{"compound": "a-InGaZnO₄", "system": "O atom (bonded to 1 In and 2 Ga; to 1 In and 3 Ga without the defect; 2.16 Å from the defect) at an O vacancy holding two H (charge +2; as one H on metal and a hydroxyl; the missing O was bonded to 2 Ga and 1 Zn; nearest metals Ga at 2.0 Å, Zn at 2.1 Å, Ga at 2.5 Å, Ga at 3.1 Å and In at 3.4 Å)", "method": "HSE06 on r2SCAN geometries", "remark": "such values missed their lab check; a learned potential made the glass", "¹⁷O C_Q [MHz]": -3.38}